{"formula": "In3Ga2AlN6", "sg": "Cm", "xc": "DFT-PBE", "length of lattice vector a [Å]": 12.44, "lattice parameter b [Å]": 3.370, "unit cell dimension c [Å]": 8.080, "density ρ [g/cm3]": 6.041, "mean nearest-neighbour distance [Å]": 2.016, "interaxial angle β in the conventional cell [deg]": 105.0}
{"formula": "MgCd5S3Se3", "sg": "P3m1", "xc": "DFT-PBE", "length of lattice vector a [Å]": 4.269, "unit cell dimension c [Å]": 20.86, "density ρ [g/cm3]": 4.638, "mean nearest-neighbour distance [Å]": 2.583}
{"formula": "CrNbS2O10", "sg": "P4", "xc": "DFT-PBEsol", "length of lattice vector a [Å]": 6.435, "unit cell dimension c [Å]": 3.818, "density ρ [g/cm3]": 3.876, "mean nearest-neighbour distance [Å]": 1.583}
{"formula": "Li4Fe4As3Bi", "sg": "P4mm, No. 99", "case": "without spin polarization", "xc": "DFT-PBEsol", "length of lattice vector a [Å]": 5.409, "unit cell dimension c [Å]": 6.204, "density ρ [g/cm3]": 6.265, "mean nearest-neighbour distance [Å]": 2.477}